Computed values

Task: estimate the r2SCAN meta-GGA result for Pr2Ni5B4 (C2/m).
Answer: second-order elastic constant C11 294 GPa, second-order elastic constant C12 115 GPa, second-order elastic constant C13 93.1 GPa, second-order elastic constant C22 237 GPa, second-order elastic constant C23 96.6 GPa and second-order elastic constant C33 256 GPa

Q: What does r2SCAN meta-GGA give for ScCrIr4Ga2 (P4/mmm, #123)?
A: The second-order elastic constant C11 is 360 GPa, the second-order elastic constant C12 is 138 GPa, the second-order elastic constant C13 is 196 GPa, the second-order elastic constant C33 is 274 GPa, the second-order elastic constant C44 is 118 GPa and the second-order elastic constant C66 is 138 GPa.